Calculated properties

compound, symmetry, case, functional, density of states within about 0.2 eV of the Fermi level [states/eV per atom], spin polarisation near the Fermi level [%], largest spin moment on one atom [μB]
cubic Rh-Pt-Ni-Ga compound RhPtNiGa, F-43m, biaxially strained by +0.75% in the (110) plane, DFT-HSE06, 0.373, -68.50, 1.156